First-principles data

## monoclinic Pb5 S2 Se1 Sn1 Te3 (Pm, monoclinic)
r2SCAN meta-GGA results
mean electron mass: 0.53 m_e

## monoclinic Cl2 Sn1 (C2/m, monoclinic)
HSE06 hybrid DFT results
mean electron mass: 0.44 m_e

## monoclinic S2 Y1 (C2/m, monoclinic)
r2SCAN meta-GGA results
mean electron mass: 0.44 m_e

## orthorhombic F3 Li2 Rb1 (Immm, orthorhombic)
r²SCAN+SOC results
mean electron mass: 0.57 m_e

## orthorhombic As3 Bi1 Na4 Rb8 (Imm2, orthorhombic)
r2SCAN meta-GGA results
mean electron mass: 0.12 m_e

## cubic Ca6 Hf1 S6 Se2 (Fm-3m, cubic)
DFT (PBEsol) results
mean electron mass: 0.52 m_e

## rhombohedral ordered Mg₀.₂₅Cd₀.₇₅S₀.₂₅Te₀.₇₅ (R3m, rhombohedral)
HISS results
mean electron mass: 0.18 m_e

## orthorhombic ordered In₀.₄Al₀.₆P₀.₄As₀.₆ (Imm2, orthorhombic)
DFT (PBEsol) results
mean electron mass: 0.13 m_e